WC predicts that In7P5As2 (R3m, no. 160) (remark: doubtful: it includes the strain energy of another functional's geometry) has an energy of formation of -0.2 eV/atom. MACE-MPA-0 (machine-learned potential) gives TiZrSnSrO6 (F-43m, no. 216) an energy of formation of -2.9 eV/atom.